Calculated properties

compound & space group & case & functional & remark & density of states N(E) averaged over approximately EF ± 0.2 eV [states/eV per atom] \\
\hline
Hf3Ge2 & P4/mbm & +3.6% strain applied along the [110] axis & TPSS & - & 0.685 \\
SnSiSb2 & P4/mmm & - & GGA-PBE & - & 0.554 \\
BiNb2AsS4 & P-3m1 & - & vdW-DF-C09 & - & 0.280 \\
WSiC2 & P3m1 & +1% biaxial strain in the (0001) plane & GGA-PBEsol & doubtful: the average over energy may be far from the value at the Fermi level itself, and can even change the other way & 0.358 \\